Calculated properties

We ran PBEsol on ordered Cd<sub>0.75</sub>Zn<sub>0.25</sub>Se [Pm] (remark: doubtful) and found that its static relative permittivity is 11.9.
When ordered Sn<sub>0.125</sub>Si<sub>0.375</sub>Ge<sub>0.5</sub> [P-43m] is calculated with SevenNet-0 (machine-learned potential), the enthalpy of formation is 0.02 eV per atom.